Computed values

HSE06 ΔSCF predicts that an O atom (bonded to 3 Al at 1.74 to 1.94 Å; 1.3 Å into the amorphous Al2SiO5 from the interface at the N face (000-1) of GaN) in a stack of (0001) GaN capped with Al₂SiO₅ (remark: atoms' shifts narrowly missed their lab check; one small model of the interface) has an E_B − ⟨E_B⟩ for O 1s (average taken inside the amorphous Al₂SiO₅) of -0.09 eV.
r2SCAN+rVV10//rev-vdW-DF2 predicts that the reaction RuCl2(CO)* → RuCl2* + CO* on Ru/Si-terminated CsCl-type RuSi(110) (remark: the same calculation in rev-vdW-DF2 missed its lab check) has a barrier height from the adsorbed reactant to the transition state of 1.16 eV.
r2SCAN+rVV10 predicts that the etch step (*N)SiF3 + *Si-F → *N-*Si + SiF4(g), where the two that stay were already bonded before the step (SiF4 leaving, with a neighbour's F; once the site has reacted with 2 HF) on (0001) face of beta-Si₃N₄ bearing 6.0 fluorine atoms and 6.0 NH per square nanometer (1.50 nm² cell) (remark: not checked against measurements; the product is barely a minimum) has a ΔE to the adsorbed final state, prior to desorption of 2.73 eV.
harmonic transition-state theory on optB88-vdW//rev-vdW-DF2 predicts that the reaction Al(CH3CH(CH2)CH3)2* + Ta(CH3)3Cl2* → Al(CH3CH(CH2)CH3)2Cl* + Ta(CH3)3Cl* on Al-terminated Al3Ta(110) (remark: the same calculation in rev-vdW-DF2 missed its lab check on barriers; a pose with a barely broken bond is lower; further bonds break past the saddle) has a log10 of the reverse rate constant in s⁻¹ at 300 °C, per site at unit coverages of -0.9.
RPBE//rev-vdW-DF2 gives SiClN(CH₃)₂(a) → N(CH₃)₂(a) + SiCl(a) at the Si-terminated NiSi₂(111) surface a barrier height from the adsorbed reactant to the transition state of 0.26 eV.
r2SCAN on r2SCAN+rVV10 geometries predicts that the reaction Al-O + NH3 → Al-NH2 + H-O of one molecule with one Al-O bond in amorphous Al2O3 (at one 1.83 Å bond picked for a low transition state, with the attacked Al bonded to 5 O, and the leaving O to 3 Al at angles of 118° and 148° to the bond) (remark: the same calculation in r2SCAN+rVV10 missed its lab check on reaction energies; a learned potential made the glass; other bonds change too; the search is unsure in glasses with a metal; includes a lasting rearrangement of the glass) has a reaction energy ΔE referenced to the isolated molecule and the bare glass, negative if favorable of 0.41 eV.
rev-vdW-DF2 predicts that Al(N(CH₃)₂)2F* → Al(N(CH₃)₂)F* + N(CH₃)₂* on the Al/Ir-terminated IrAl(110) surface (remark: this method missed its lab check) has a barrier height from the adsorbed reactant to the transition state of 0.85 eV and an energy of the activated complex relative to the reactant in the gas phase of -2.13 eV.
r2SCAN with HSE06 band edges predicts that an Ir_Zr center in O2 Zr1 (space group Pca2₁) (remark: spin-orbit coupling matters here, and is left out; less sure for a partly filled d or f shell; the carriers may be the host's own; a charge may not be stable; the host's gap may be too narrow) has a triple donor level (3+/2+) above E_v of 0.54 eV and a triple donor level (3+/2+) below E_c of 4.96 eV.
DFT-HSE06 gives a Hᵢ center in zircon (ZrSiO₄) (in its lowest form at each charge) (remark: not checked against measurements) a ΔE^f (q = +1, E_F = E_v, hydrostatic, ΔV/V_0 = -1.5%) of 39 meV, a ΔE^f (q = +1, E_F = E_v, hydrostatic, ΔV/V_0 = +1.5%) of -39 meV, a change in defect formation energy at -2% biaxial strain in the (001) plane for charge state +1, with the Fermi level at the VBM of 75 meV, a change in defect formation energy at +2% biaxial strain in the (001) plane for charge state +1, with the Fermi level at the VBM of -58 meV, a change in defect formation energy at -1% strain under uniaxial stress along [100] for charge state +1, most favorable orientation, Fermi level at the VBM of -15 meV and a change in defect formation energy at +1% strain under uniaxial stress along [100] for charge state +1, most favorable orientation, Fermi level at the VBM of -50 meV.
rev-vdW-DF2 on r2SCAN+rVV10 geometries predicts that the reaction Si-O + HCl → Si-Cl + H-O of one molecule with one Si-O bond in CH₂-bridged OSG (SiCOH) with CH₂ at 25% of the bridging sites (modeled as Si₃₂C₁₆O₄₈H₃₂) (at one 1.62 Å bond picked as typical, with the attacked Si bonded to 3 O and 1 C, and the leaving O to 2 Si at an angle of 142° to the bond) (remark: the same calculation in r2SCAN+rVV10 missed its lab check on reaction energies; the glass is a bond-switching model; the attacked bond doesn't fully break) has a reaction energy ΔE referenced to the isolated molecule and the bare glass, negative if favorable of 1.42 eV.
r2SCAN on r2SCAN+rVV10 geometries gives intact adsorbed H2O on bare Cu(111) (coverage 1.14 per nm²) a work function with the adsorbate present of 4.31 eV.
r2SCAN + spin-orbit coupling predicts that low-temperature LaIr₂Si₂ (r2SCAN structure) has a specific Sharvin conductance, (001) plane of 0.518 ×10¹⁵ S/m², a specific Sharvin conductance, (100) plane of 0.309 ×10¹⁵ S/m², a specific Sharvin conductance, (110) plane of 0.296 ×10¹⁵ S/m², a specific Sharvin conductance, (101) plane of 0.354 ×10¹⁵ S/m² and a specific Sharvin conductance, (111) plane of 0.328 ×10¹⁵ S/m².
DFT-r2SCAN gives Sn on Si's site next to interstitial Si in diamond cubic Si (space group Fd-3m) (net spin 1 μB at charge +1 and 0 μB at charge 0, in a metastable form at charge +1) (remark: one charge is never the lowest (negative U); it has rearranged away from the named sites; the pair isn't bound at some charges; one vibration describes it poorly; such barriers missed their lab check, and real ones can be far lower) a classical barrier to hole trapping by the defect in charge state 0, from configuration-coordinate curves of 0.01 eV.
B2GP-PLYP-D3(BJ)//ωB97X-D3(BJ) gives the gas-phase dissociative ionization e⁻ + Ta(NtBu)(NEtMe)3 → Ta(NtBu)(NEtMe)2⁺ (rearranged) + NEtMe + 2 e⁻ (remark: not checked against measurements) an E_th (thermochemical, 0 K) of 9.55 eV.
r2SCAN with HSE06 band edges predicts that a Feᵢ center in monoclinic HfO₂ (space group P2₁/c) (in the growth that favours it most, with chemical potentials relative to the elements of 0 eV for Fe) (remark: a lower state may be missing; not checked against measurements) has a ΔE_f(q = +3) with the Fermi energy at the VBM of -5.36 eV, a ΔE_f(q = +2) with the Fermi energy at the VBM of -3.38 eV, a ΔE_f(q = +1) with the Fermi energy at the VBM of -0.12 eV, a ΔE_f(q = 0) with the Fermi energy at the VBM of 4.16 eV, a ΔE_f(q = -1) with the Fermi energy at the VBM of 8.82 eV and a ΔE_f(q = -2) with the Fermi energy at the VBM of 14.23 eV.
transition-state theory on rev-vdW-DF2//r2SCAN+rVV10 predicts that tricarbonyl(2,3-dimethylbutadiene)ruthenium adsorbed on a full inhibitor layer of (dimethylamino)trimethylsilane (bound by SiMe3(NMe2) → SiC5H14N* + ½ H2; 1.9 per nm²), less one molecule per cell, on bare Ru(0001) (1.57 nm² cell) (remark: not checked against measurements; with estimated vibrations) has an Arrhenius parameter E_a of molecular desorption at 250 °C of 3.58 eV, a decadic logarithm of the molecular desorption rate constant in s⁻¹ at 150 °C of -22.9, a decadic logarithm of the molecular desorption rate constant in s⁻¹ at 250 °C of -14.7 and a decadic logarithm of the molecular desorption rate constant in s⁻¹ at 350 °C of -9.2.
rev-vdW-DF2 gives the reaction IrCp(CO)* → Ir(Cp)* + CO* on Ir(211) a length of the breaking Ir-C bond in the transition state of 2.86 Å, a magnitude of the TS imaginary frequency with the slab atoms held fixed of 187 1/cm, a transition-state net Bader charge of the adsorbate of -0.21 e and a ZPVE correction to the forward barrier height of -0.03 eV.
transition-state theory on optB88-vdW//r2SCAN+rVV10 predicts that the reaction RuCpEt(CO)2 → C9H9O2Ru* + H* (by C-H scission; RuCpEt(CO)2 = dicarbonyl(cyclopentadienyl)(ethyl)ruthenium) on bare TiSi₂(001) in the C54 phase (1.57 nm² cell, gas at 10 Pa) (remark: r2SCAN+rVV10 missed its lab check on sticking probabilities; the product is barely a minimum; the slab has a lower form; with estimated vibrations) has a log k_b (base 10, backward reaction, s⁻¹) at 250 °C of 12.9.
rev-vdW-DF2 with HSE06 band edges gives a Ti_Cd center in wurtzite CdS (with the pure elements as reservoirs) (remark: not checked against measurements) an E_form (E_F at midgap) of -1.35 eV and a ground-state defect charge for E_F − E_V = E_g/2 of 2 e.
harmonic transition-state theory on rev-vdW-DF2 gives the reaction Al(CH3CH(CH2)CH3)3* → Al(CH3CH(CH2)CH3)2* + CH3CH(CH2)CH3* on Al-terminated Al3Ti(110) (remark: this method missed its lab check on barriers) a base-10 logarithm of the forward reaction rate constant in s⁻¹ at 200 °C of 12.3, a base-10 logarithm of the forward reaction rate constant in s⁻¹ at 300 °C of 12.4, a base-10 logarithm of the forward reaction rate constant in s⁻¹ at 400 °C of 12.4, a log10 of the reverse rate constant in s⁻¹ at 300 °C, per site at unit coverages of 7.7 and a log10 of the reactive sticking coefficient at 300 °C of 0.0.
LAK on r2SCAN geometries gives an O atom (bonded to 2 In, 1 Ga and 1 Zn at 1.83 to 2.49 Å) in amorphous In-Ga-Zn-O (In:Ga:Zn = 3:1:2) (defect-free, quenched sample 3) (remark: such values missed their lab check; a learned potential made the glass) a C_Q(¹⁷O) of 3.33 MHz.
optB88-vdW//rev-vdW-DF2 gives the Al(CH₃)Cl/Ni(111) adsorption system (remark: the same calculation in rev-vdW-DF2 missed its lab check; some starts fell apart, so it may be short-lived) a ΔE_f [Al(s), CH₄(g), HCl(g), H₂(g) reference] of -2.32 eV.
DFT-r2SCAN predicts that the N_O–V_Zn pair in Ga1 In1 O4 Zn1 (space group P2/m) (with its cations ordered, in its lowest form at each charge) (remark: the supercell may bias an open shell's anisotropy; not checked against measurements) has a gradient of formation energy against tensile biaxial strain, (001) plane, charge -2, p-type limit (E_F at VBM) of -148 meV/% and a dE^f/dε under [100] uniaxial tension, charge state -2, E_F = E_V of -36 meV/%.
a collision-limit estimate on CCSD(T)//PBE0-D3(BJ) predicts that the gas-phase reaction Bi(SH)3 → Bi(SH)2 + SH (remark: not checked against measurements) has a log10(k∞,max/s⁻¹) at 200 °C of -6.9, a log10(k∞,max/s⁻¹) at 300 °C of -2.7 and a log10(k∞,max/s⁻¹) at 400 °C of 0.3.